Simulation summary

r2SCAN+D3(BJ) gives TiMoS₃Se (space group P3m1, No. 156) a unit-cell edge length a of 3.275 Å and a c-axis length of 12.35 Å.